DFT results

Compound	Space group	System	Method	Surface energy [J/m²]
rock-salt tin monoarsenide(110)	Fm3̄m	16.2 Å thick film	DFT (PBEsol)	0.6